Crystal & Space group & Method & Result \\
\hline
ordered In$_{0.4}$Ga$_{0.4}$Al$_{0.2}$Sb & No. 21 & r2SCAN & density 5.301 g/cm3; average nearest-neighbor distance 2.707 Å; length of lattice vector a 6.312 Å; b 31.61 Å; c-axis length 6.312 Å \\
ordered Sn$_{0.5}$Ge$_{0.5}$InO$_{3}$ & No. 146 & SevenNet-l3i5 (machine-learned potential) & mean atomic volume 13.3 Å^3/atom \\